First-principles data

## Rb$_{2}$Pd$_{3}$Se$_{4}$ [Fddd, No. 70], (010)-oriented surface, 8.3 Å thick
r²SCAN results
theoretical band-gap energy: 0.0 eV